DFT results

Within r2SCAN meta-GGA, Ni3ZnAlSi5 (P3m1) is found to have a total magnetic moment per atom of 0.0 μ_B/atom.
Within r2SCAN meta-GGA, CsYIr4Ge2Si2 (P4/mmm) is found to have a total magnetic moment per atom of 0.0 μ_B/atom.
Within r2SCAN meta-GGA, Na16Hg3Te8 (R-3m) is found to have a total magnetic moment per atom of 0.0 μ_B/atom.
Au$_2$AsP$_2$ (C2/m) was studied in r2SCAN meta-GGA, where its total magnetic moment per atom equals 0.0 μ_B/atom.
Mo$_3$La$_2$O$_{12}$ (C2/c) was studied in r2SCAN+U, where its total magnetic moment per atom equals 0.0 μ_B/atom.
Within r2SCAN+rVV10, NaYP2S6 (#5) is found to have a total magnetic moment per atom of 0.0 μ_B/atom.
Within rev-vdW-DF2, Pr$_4$O$_3$I$_4$ (Pmm2) (remark: 4f moments left out) is found to have a total magnetic moment per atom of 0.0 μ_B/atom.
Within r2SCAN+U, WV$_4$Pa$_3$YSi$_3$O$_{28}$ (P1) is found to have a total magnetic moment per atom of 0.0 μ_B/atom.
Al$_3$LiP$_2$Te$_2$ (P$\bar{4}$m2) was studied in r2SCAN+rVV10, where its total magnetic moment per atom equals 0.0 μ_B/atom.
Within r2SCAN meta-GGA, RhRu$_3$SrRbAs$_4$ (Pmm2) is found to have a total magnetic moment per atom of 0.0 μ_B/atom.
Within r2SCAN meta-GGA, Au$_6$Sc$_4$SrKGe$_6$ (P3) is found to have a total magnetic moment per atom of 0.0 μ_B/atom.
alpha-MnAs was studied in r2SCAN meta-GGA, where its total magnetic moment per atom equals 1.8 μ_B/atom. Experimentally, MnAs (P63/mmc) has a saturation moment per atom of 1.7 μB (NiAs type, 0 K).